[PBEsol] MoCu3RuNi3 intermetallic (Pmm2): volume = 12 Å³/atom
[MACE-MPA-0+D3(BJ) (machine-learned potential)] WMo4S4Se6 (Cm): volume = 19 Å³/atom